compound & system & functional & remark & E$_{th}$ for recoil ejection [eV] & E$_{th}$(recoil)/E$_{removal}$(frozen atoms) \\
\hline
Si(100)-(2×1), with one Cl on each dimer atom, then modified (Cl replaced by F: 6.8 per nm²) & recoil ejection of F from the surface, kick along the outward normal to the F atom, which has 1 F-Si bond to the surface and is outermost, 1.18 nm² cell at 0 K & r2SCAN molecular dynamics & this method missed its lab check on differences between elements' cohesive energies & 6.78 & 1.19 \\